Calculated properties

formula	symmetry	case	theory	remark	result
WSi2 (tungsten silicide)	#139	unsupported Ø 1.65 nm nanowire with [100] axial orientation, made, wire stoichiometry W17Si34, 51 atoms in the 1D unit cell	RPBE on rescaled r2SCAN geometries	functionals differ widely on its moments	N(EF) 0.602 states/(eV atom)
W2N (ditungsten nitride)	#141	N lattice sites left vacant at random, defect-to-lattice-site ratio 12.0:100, corresponding to 36% of the nitrogen positions	LDA on PBEsol geometries	-	N(EF) 0.54 states/(eV atom)
CoSi (cobalt monosilicide)	#198	unsupported Ø 0.75 nm nanowire with [111] axial orientation, made, wire stoichiometry Co16Si16, 32 atoms in the 1D unit cell	PBEsol on rescaled r2SCAN geometries	partly reconstructed from the ideal cut; a lower magnetic state may have been missed	N(EF) 0.835 states/(eV atom)
Ta (elemental tantalum)	#229	unsupported Ø 0.49 nm nanowire with [111] axial orientation, made, 3 atoms per unit cell	RPBE on rescaled r2SCAN geometries	functionals differ widely on its moments	N(EF) 1.77 states/(eV atom)
Ru2Al3	I4/mmm	randomly placed Al atoms on Ru sites, 6.0 per 100 lattice sites, or 15% of the Ru sites	LDA on PBEsol geometries	-	N(EF) 0.30 states/(eV atom)
Al8Mo3	#12	randomly distributed substitutional Mo on Al sites, defect-to-lattice-site ratio 6.1:100, corresponding to 8% of the aluminum positions	PBEsol	-	N(EF) 0.34 states/(eV atom)
CoSi2	Fm-3m	free-standing 0.75 nm thick (110) film, 4 atomic layers, with 5 F atoms/nm² adsorbed in an ordered layer on the top face	PBEsol on rescaled r2SCAN geometries	-	N(EF) per atom of the conductor 0.477 states/(eV atom)
Ta2Si (ditantalum silicide)	#140	Ta lattice sites left vacant at random, defect-to-lattice-site ratio 6.2:100, corresponding to 9% of the tantalum positions	r2SCAN on PBEsol geometries	-	N(EF) 0.54 states/(eV atom)